DFT (r2SCAN) predicts that the (211) surface plane of Zr3CdN (space group Pm-3m, cubic) has an E_surf of 2.02 J/m².